DFT results

Formula & Symmetry & System & Theory & Remark & Result \\
\hline
RuAl & Pm-3m, No. 221 & iron-on-aluminum substitution & r²SCAN + defect scattering theory & not checked against measurements & specific residual resistivity (dilute limit) 5.63 μΩ cm per at.% \\
melt-quenched amorphous InGaZnO4 (quench rate 3 K/ps) & - & O atom (neighbours Zn at 2.00 Å (which has 4 O), Zn at 2.01 Å (5 O), Zn at 2.07 Å (4 O), In at 2.18 Å (5 O); 2.35 Å from the defect) at interstitial H (charge 0; as H on metal; nearest metals Zn at 1.7 Å, Zn at 1.7 Å, Ga at 2.8 Å, In at 3.1 Å and In at 3.2 Å) & r²SCAN & a learned potential made the glass; the structure isn't a minimum in HSE06; this form is never the stable one in HSE06 & A_iso(¹⁷O) -47.0 MHz; ¹⁷O HFC tensor principal value of least magnitude -18.0 MHz; ¹⁷O hyperfine tensor eigenvalue of second-largest magnitude -18.0 MHz; largest-magnitude principal value of the ¹⁷O hyperfine tensor -106 MHz \\
reaction cod* + O* → cyclo[CH2CH2CHCHCH2CHCHCH]* + OH* on Rh(111) & - & cod: 1,5-cyclooctadiene & harmonic transition-state theory on optB88-vdW//rev-vdW-DF2 & the same calculation in rev-vdW-DF2 missed its lab check on barriers & log10 of the site-normalized forward rate constant in s⁻¹ at unit coverages, 200 °C 2.6; log10 of the site-normalized forward rate constant in s⁻¹ at unit coverages, 300 °C 4.4; log10 of the site-normalized forward rate constant in s⁻¹ at unit coverages, 400 °C 5.8; log10 of the reverse rate coefficient in s⁻¹ per surface site at 300 °C, for unit coverages of the reacting species 1.4 \\
hydroxylated (101) surface of α-cristobalite SiO2, 4.9 OH nm⁻², all single silanols & - & reaction O-H* + InMe3 → O-InMe2* + CH4 (first ligand exchange), in-plane supercell area 1.63 nm² & ωB97M-V//r²SCAN+rVV10 with a CCSD(T) cluster correction & not checked against measurements & E_ads of the unreacted molecule (negative = bound) -0.85 eV; reaction energy ΔE, separated reactants → separated products -1.88 eV; reaction energy to the adsorbed product state, referenced to the separated reactants, before desorption -2.06 eV; desorption energy of the gas-phase product 0.17 eV \\
3C-SiC & - & manganese diffusing interstitially, path: the lowest for long-range travel, charge +2 & HSE06 & not checked against measurements & ΔP_min, lowest principal value of the transition-state elastic dipole tensor less the orientational average of the ground-state one (P > 0 for expansion) -7.6 eV; intermediate principal value of the saddle-point elastic dipole tensor relative to the orientation-averaged ground state (positive = expansive) 9.5 eV; ΔP_max, largest principal elastic dipole of the transition state after subtracting the orientation-averaged ground-state dipole (positive for dilatation of the crystal) 9.5 eV \\
ilmenite phase of TbScO3 & - & fully optimized at 0 GPa & r²SCAN+rVV10 & not checked against measurements; the ilmenite-type cell's phonons weren't tested & excess energy over the perovskite form 346.2 meV per formula unit \\
the reaction CH2CHCHCH2* + O* → CH2CHCCH2* + OH* on Ir(211) & - & - & rev-vdW-DF2 & not checked against measurements & reaction energy with each species adsorbed separately 0.49 eV \\
Os2Al3 & I4/mmm, No. 139 & migration of a lattice Al atom into a neighboring V_Al site, migration path within the Al 4e sublattice, length 2.68 Å, fractional vector [-0.5, -0.5, 0.11] & RPBE + a wind-force scattering model & the same calculation in r2SCAN missed its lab check; its sign is often wrong in transition metals & electron-wind coefficient K = Z*_wind ρ for current along the jump (negative for a push along the electron flow) -126 μΩ-cm \\
the reaction TiI4* + Si* → TiI3* + SiI* on Si/Ti-terminated C54-TiSi2(131) (axes a < b < c) & - & - & harmonic transition-state theory on rev-vdW-DF2 & this method missed its lab check on barriers; the surface itself rearranges; close to its periodic image, so may depend on the cell's size & log10 of the reverse rate coefficient in s⁻¹ per surface site at 300 °C, for unit coverages of the reacting species 7.5 \\
non-crystalline In-Zn oxide of metal composition In:Zn = 1:2 & - & O atom (bonded to 2 In and 2 Zn; 2.89 Å from the defect) at interstitial H (charge -1; as a hydroxyl; nearest metals Zn at 2.5 Å, Zn at 2.5 Å, Zn at 2.7 Å, In at 2.9 Å and Zn at 3.1 Å) & HSE06 on r²SCAN geometries & such values missed their lab check; a learned potential made the glass; it may ionize in a larger cell; metals trap two of the electrons, and in HSE06 such forms are almost never as stable as charge +1; includes a lasting rearrangement of the glass & ¹⁷O quadrupole coupling constant (C_Q) -0.76 MHz \\
single Rh atom adsorbed at a close-packed step of Mo(110) & - & - & transition-state theory on PBEsol with r²SCAN+rVV10's prefactor & the same calculation in r2SCAN+rVV10 missed its lab check on barriers; the prefactor is assumed, and may be tenfold off & Γex per path for step descent at 25 °C 0.00012 s⁻¹; Γex per path for step descent at 100 °C 0.21 s⁻¹; Γex per path for step descent at 250 °C 1100 s⁻¹; Γex per path for step descent at 400 °C 120000 s⁻¹ \\
Re adatom on free-standing graphene with a H-passivated six-atom pore (one ring missing), one H on each of the 6 rim atoms & - & - & rev-vdW-DF2 on r²SCAN+rVV10 geometries & the same calculation in r2SCAN+rVV10 missed its lab check; a second code binds it more weakly & penetration transition-state energy vs. free atom -0.23 eV \\